When a neutral Np monovacancy in NpAs2 (No. 129) (cell size N_atoms = 24) is calculated with MVS (remark: doubtful), the net spin moment of the cell is 19.21 μB.
When Mn3VCr3Ru (No. 47) is calculated with DFT (r2SCAN) (remark: doubtful), the energy of formation is -0.1 eV per atom.
When Pt incorporated on the W sublattice (next to 6 Se) in W3MoSe3Te5 (No. 156) (substitution level 1/9) is calculated with DFT (r2SCAN) (remark: doubtful: the moment doesn't fit the electron count, so bands are partly filled on this k-mesh), the net spin moment of the cell is 1.858 μB and the largest spin moment on one atom is 0.633 μB.
When UV2O6 (No. 12) is calculated with DFT (PBEsol), the mean distance from V to its 6 nearest neighbours is 1.939 Å.
We ran rVV10 on AcFBrI (R3m) (remark: doubtful) and found that its hole mass (harmonic mean over directions) is 0.903 m_e.
We ran DFT (PBEsol) on the (010) surface of Ga2AlB2P5 (Cm) (7.1 Å film) and found that its electron affinity is 4.6 eV.
When SrMg2PtGa (No. 107) is calculated with DFT (PBEsol) (remark: without LO-TO splitting), the top optical phonon is 274 cm⁻¹.
We ran OFR2 on Cd substituting for Au (6-fold site) in Ca2Au9Sn (C2/m) (1 in 27) (remark: doubtful: it includes the strain energy of another functional's geometry) and found that its substitution energy is 0.0 eV.